First-principles data

With DD-PBE0 on HSE06 geometries, we obtain for Sb_La in hexagonal lanthanum(III) oxide (P-3m1) (charge +1, spin 1/2, about C3v symmetry, nucleus: La with 7 O at 2.40 to 2.75 Å, 5.65 Å from the atom with the most spin, mean of 3 alike) (remark: this charge is never the stable one; the isotropic part lacks core polarization) an isotropic ¹³⁹La hyperfine coupling a of 9.85 MHz and an axial ¹³⁹La hyperfine coupling b (A∥ = a + 2b) of 1.51 MHz.